Computed values

With MS2, we obtain for BaPb3 (#166) (+1.6% (0001) biaxial strain) a density of states within about 0.4 eV of the Fermi level of 0.507 states/eV per atom.
Calculations on MoNbS8Ti2 (#25) (uniaxial [100] strain of -2%) with rev-vdW-DF2 yield a density of states within about 0.4 eV of the Fermi level of 0.478 states/eV per atom, an energy relative to the unstrained cell of 4.029 meV/atom and a uniaxial stress, positive in tension of -3.312 GPa.
Calculations on CoAuAgSn2 (P3m1) (spins ferromagnetic) with DFT-PBEsol yield a density of states within about 0.4 eV of the Fermi level of 0.459 states/eV per atom and a largest spin moment on one atom of 0.053 μB.
With r2SCAN+rVV10, we obtain for Mo2NbPtSe8 (#10) a density of states within about 0.4 eV of the Fermi level of 0.598 states/eV per atom.